harmonic transition-state theory on optB88-vdW//rev-vdW-DF2 run on reaction CH3C(CH2)C(CH3)CH3* → dmbd* + H* on Al/Ru-terminated RuAl(110), dmbd: 2,3-dimethylbutadiene (remark: the same calculation in rev-vdW-DF2 missed its lab check on barriers) finished: log10 of the rate constant of the forward reaction in s⁻¹ at 200 °C = 11.4, log10 of the rate constant of the forward reaction in s⁻¹ at 300 °C = 11.6, log10 of the rate constant of the forward reaction in s⁻¹ at 400 °C = 11.7, log10 of the site-normalized backward rate constant in s⁻¹ at unit coverages, 300 °C = 7.0
harmonic transition-state theory on RPBE//rev-vdW-DF2 run on reaction Si3H8* → SiH3SiH2* + SiH3* on Si-terminated CoSi2(111) precovered with 2.7 Me-amd per nm², 1.49 nm² cell, Me-amd: N,N'-dimethylacetamidinate (remark: the layer has a lower arrangement that the search missed; the barrier may be too high, as the path starts above the reactants' lowest state; the layer rearranges into a higher form than its reference, and a lower one may exist; the reactant is unbound in this method, so this means little) finished: log10 of the rate constant of the forward reaction in s⁻¹ at 200 °C = -9.2, log10 of the rate constant of the forward reaction in s⁻¹ at 300 °C = -5.5, log10 of the rate constant of the forward reaction in s⁻¹ at 400 °C = -3.0
harmonic transition-state theory on optB88-vdW//rev-vdW-DF2 run on splitting of adsorbed CO into adsorbed carbon and oxygen atoms on the molybdenum (110) surface already carrying 8.9 chlorine atoms per square nanometer, surface cell area 1.12 nm² (remark: the same calculation in rev-vdW-DF2 missed its lab check on clean surfaces' barriers; the barrier may be too high, as the path starts above the reactants' lowest state) finished: log10 of the rate constant of the forward reaction in s⁻¹ at 200 °C = -2.6, log10 of the rate constant of the forward reaction in s⁻¹ at 300 °C = 0.0, log10 of the rate constant of the forward reaction in s⁻¹ at 400 °C = 1.8
harmonic transition-state theory on rev-vdW-DF2 run on the reaction Ni(CH2CHCH2)2* → Ni(CH2CHCH2)(CH2CCH2)* + H* on Ni-terminated δ-Ni2Si(100) (axes b < a < c) precovered with 2.9 N(CH3)2 per nm², 1.05 nm² cell (remark: this method missed its lab check on clean surfaces' barriers; the layer rearranges into a higher form than its reference, and a lower one may exist; an adsorbed state may be short-lived; may be too fast, as any rise to the separated fragments isn't counted) finished: log10 of the rate constant of the forward reaction in s⁻¹ at 200 °C = 5.1, log10 of the rate constant of the forward reaction in s⁻¹ at 300 °C = 6.6, log10 of the rate constant of the forward reaction in s⁻¹ at 400 °C = 7.6
harmonic transition-state theory on RPBE//rev-vdW-DF2 run on the reaction SiCl4* → SiCl3* + Cl* on Si-terminated tetragonal MoSi2(112) precovered with 5.6 I per nm², 1.24 nm² cell (remark: the surface itself rearranges; the barrier may be too high, as the path starts above the reactants' lowest state; the layer rearranges into a higher form than its reference, and a lower one may exist; the search may have missed a lower arrangement of the layer; may be too fast, as any rise to the separated fragments isn't counted; the reactant is unbound in this method, so this means little) finished: log10 of the rate constant of the forward reaction in s⁻¹ at 200 °C = -27.6, log10 of the rate constant of the forward reaction in s⁻¹ at 300 °C = -20.7, log10 of the rate constant of the forward reaction in s⁻¹ at 400 °C = -15.8
harmonic transition-state theory on rev-vdW-DF2 run on the reaction Ni(CH3N(CH3)CH2CHN(CH3)CH3)Cl2* → NiCl2* + CH3N(CH3)CH2CHN(CH3)CH3* on Al-terminated NiAl(100) (remark: this method missed its lab check on barriers; the saddle has no imaginary mode on a rigid slab; an earlier saddle may be higher) finished: log10 of the rate constant of the forward reaction in s⁻¹ at 200 °C = 10.6, log10 of the rate constant of the forward reaction in s⁻¹ at 300 °C = 11.1, log10 of the rate constant of the forward reaction in s⁻¹ at 400 °C = 11.4, log10 of the site-normalized backward rate constant in s⁻¹ at unit coverages, 300 °C = 8.5
harmonic transition-state theory on optB88-vdW//rev-vdW-DF2 run on reaction Al(CH3)3* → Al(CH3)2* + CH3* on Ru(10-15) precovered with 2.4 Me-amd per nm², 1.69 nm² cell, Me-amd: N,N'-dimethylacetamidinate (remark: the same calculation in rev-vdW-DF2 missed its lab check on clean surfaces' barriers; an adsorbed state may be short-lived; it may split as it lands; the barrier may be far too high, as the path may not begin at the reactant's lowest pose; may be too fast, as any rise to the separated fragments isn't counted) finished: log10 of the rate constant of the forward reaction in s⁻¹ at 200 °C = 6.1, log10 of the rate constant of the forward reaction in s⁻¹ at 300 °C = 7.3, log10 of the rate constant of the forward reaction in s⁻¹ at 400 °C = 8.1
harmonic transition-state theory on rev-vdW-DF2 run on SiH3CH3* → CH3* + SiH3* on Br-precovered, Si-terminated NbSi2(10-12) (6.5 Br/nm²), surface cell area 1.53 nm² (remark: this method missed its lab check on clean surfaces' barriers; the surface itself rearranges; an adsorbed state may be short-lived; the layer rearranges into a higher form than its reference, and a lower one may exist) finished: log10 of the rate constant of the forward reaction in s⁻¹ at 200 °C = -7.2, log10 of the rate constant of the forward reaction in s⁻¹ at 300 °C = -4.2, log10 of the rate constant of the forward reaction in s⁻¹ at 400 °C = -2.1
harmonic transition-state theory on RPBE//rev-vdW-DF2 run on surface reaction H2O* + I* → HI* + OH* on the Si-terminated Mo5Si3(110) surface finished: 200 °C forward rate constant per site at unit coverages, log10(k/s⁻¹) = 2.3, 300 °C forward rate constant per site at unit coverages, log10(k/s⁻¹) = 4.0, 400 °C forward rate constant per site at unit coverages, log10(k/s⁻¹) = 5.2, log10 of the site-normalized backward rate constant in s⁻¹ at unit coverages, 300 °C = 12.8
harmonic transition-state theory on optB88-vdW//rev-vdW-DF2 run on reaction AlI3* → AlI2* + I* on Al-terminated θ-CuAl2(001) precovered with 3.8 (Cp) per nm², surface cell area 1.83 nm² (remark: the same calculation in rev-vdW-DF2 missed its lab check on clean surfaces' barriers; the surface itself rearranges; the search may have missed a lower arrangement of the layer; no saddle, and the path may rise further; may be too fast, as any rise to the separated fragments isn't counted) finished: log10 of the rate constant of the forward reaction in s⁻¹ at 200 °C = -6.5, log10 of the rate constant of the forward reaction in s⁻¹ at 300 °C = -3.3, log10 of the rate constant of the forward reaction in s⁻¹ at 400 °C = -1.0
harmonic transition-state theory on optB88-vdW//rev-vdW-DF2 run on reaction Hf(NH2)CpCl2* → Hf(NH2)CpCl* + Cl* on Hf/N-terminated HfN(100) (remark: the same calculation in rev-vdW-DF2 missed its lab check on barriers) finished: log10 of the rate constant of the forward reaction in s⁻¹ at 200 °C = 9.7, log10 of the rate constant of the forward reaction in s⁻¹ at 300 °C = 10.3, log10 of the rate constant of the forward reaction in s⁻¹ at 400 °C = 10.6
harmonic transition-state theory on rev-vdW-DF2 run on AlCl–Br bond-breaking step AlBrCl* → AlCl* + Br* on Al-terminated D023-ZrAl3(110) (remark: this method missed its lab check on barriers) finished: log10 of the rate constant of the forward reaction in s⁻¹ at 200 °C = 10.4, log10 of the rate constant of the forward reaction in s⁻¹ at 300 °C = 10.8, log10 of the rate constant of the forward reaction in s⁻¹ at 400 °C = 11.1, log10 of the site-normalized backward rate constant in s⁻¹ at unit coverages, 300 °C = 11.2
harmonic transition-state theory on rev-vdW-DF2 run on cyclo[CCCH2CH2CH(O)CCHCH](ads) → CHCHCCH(O)CH2CH2CC(ads) on Ir(100) (remark: this method missed its lab check on barriers) finished: log10 of the rate constant of the forward reaction in s⁻¹ at 200 °C = 5.4, log10 of the rate constant of the forward reaction in s⁻¹ at 300 °C = 6.8, log10 of the rate constant of the forward reaction in s⁻¹ at 400 °C = 7.7, log10(k_rev/s⁻¹) at 300 °C = -1.6
harmonic transition-state theory on optB88-vdW//rev-vdW-DF2 run on the reaction Si2H6* → SiH3SiH2* + H* on Si-terminated tetragonal WSi2(112) precovered with 4.8 CH3 per nm², 1.24 nm² cell (remark: the same calculation in rev-vdW-DF2 missed its lab check on clean surfaces' barriers) finished: log10 of the rate constant of the forward reaction in s⁻¹ at 200 °C = 2.7, log10 of the rate constant of the forward reaction in s⁻¹ at 300 °C = 4.1, log10 of the rate constant of the forward reaction in s⁻¹ at 400 °C = 5.1, log10 of the reactive sticking coefficient at 300 °C, neglecting site blocking by the layer = -8.4
harmonic transition-state theory on RPBE//rev-vdW-DF2 run on reaction Ti(CH3)CpCl2* → TiCpCl2* + CH3* on Al-terminated Al3Ti(110) finished: log10 of the rate constant of the forward reaction in s⁻¹ at 300 °C = 9.5, log10 of the rate constant of the forward reaction in s⁻¹ at 400 °C = 10.3, log10 of the site-normalized backward rate constant in s⁻¹ at unit coverages, 300 °C = -0.5
harmonic transition-state theory on RPBE//rev-vdW-DF2 run on surface reaction Al(C2H5)I2* → AlI2* + C2H5* on η2 CuAl(001) (Al/Cu termination, b < c < a setting) finished: log10 of the rate constant of the forward reaction in s⁻¹ at 200 °C = 5.9, log10 of the rate constant of the forward reaction in s⁻¹ at 300 °C = 7.0, log10 of the rate constant of the forward reaction in s⁻¹ at 400 °C = 7.8, log10 of the site-normalized backward rate constant in s⁻¹ at unit coverages, 300 °C = 8.8, log10 γ at 300 °C, γ = reaction probability per gas-surface collision = -0.4